Simulation summary

## Au3AlGa2Se6 [C2/m]
DFT (r2SCAN) results
remark: doubtful: the cells may differ in a second way, such as a distortion that only some of them made, so their differences needn't come from the stated change
AuAlSe2–AuGaSe2 mixing energy (R-3m endmembers as reference): 0.767 meV/atom